monoclinic WMo2S6 (Cm) by GFN1-xTB (tight binding) (remark: doubtful: it relaxed to a cell whose proportions differ from the given one's by over 8%) -> alloy formation enthalpy from the R3m parent compounds MoS2 and WS2 -24.24 meV per atom